Crystal & Symmetry & Theory & Shear modulus μ [GPa] & E-modulus [GPa] \\
\hline
Ti2Mo2Au6N3 & R-3m & r²SCAN & 60 & 164 \\
AlMg$_2$O$_6$Sb & R3 & r²SCAN & 100 & 252 \\
GeO$_8$WY$_2$ & I$\bar{4}$m2 & r²SCAN & 52 & 138 \\
C$_4$PaTh$_3$ & P4/mmm & r2SCAN+rVV10 & 77 & 196 \\
Al$_2$HfO$_5$ & P2/m & r²SCAN & 88 & 228 \\
ordered NaAlSiTeSe$_{2.5}$S$_{0.5}$ & P1 & r2SCAN+rVV10 & 12 & 29 \\
BeMg$_3$Te$_4$ & I$\bar{4}$2m & r²SCAN & 18 & 47 \\
CaO$_5$Ti$_2$ & Pnma & r²SCAN & 45 & 118 \\
Al$_3$La$_2$Si$_3$ & P3m1 & r²SCAN & 53 & 129 \\
Na6WN4 & P63mc & r²SCAN & 31 & 78 \\
Ba$_2$F$_7$Y & C2/c & r²SCAN & 21 & 59 \\
BaO$_4$Sn$_3$ & P$\bar{6}$2c & r²SCAN & 23 & 58 \\